At the rev-vdW-DF2 level, adsorbed SiH₂Cl₂ on the Ni-terminated δ-phase Ni₂Si(100) slab (lattice parameters b < a < c) with a preadsorbed Si coverage of 13.4 nm⁻² (1.05 nm² surface supercell) shows an internal Cl-Si bond length of the adsorbate of 2.06 Å and a largest Si-H bond length inside the adsorbate of 1.49 Å.